First-principles data

According to r2SCAN molecular dynamics, one impact of a neutral 25 eV Ar atom on initially adsorbate-free p(2×2) asymmetric-dimer Si(100) slab with F added at an areal density of 13.5 nm⁻² (incident along the normal, aimed at a point 0.1 Å from the middle of the widest gap between the top atoms, on a line that passes 1.44 Å from F 0.5 Å below the top and 0.89 Å from Si 3.5 Å below the top, slab at 0 K, depths below the host's highest atom, negative above it) (remark: one trajectory, not a mean) has a ΔPE at 1.2 fs of -0.02 eV, a ΔPE at 7.1 fs of 0.00 eV, a ΔPE at 13 fs of 0.24 eV, a ΔPE at 19 fs of 1.28 eV, a ΔPE at 25.2 fs of 3.52 eV and a ΔPE at 31.9 fs of 3.31 eV.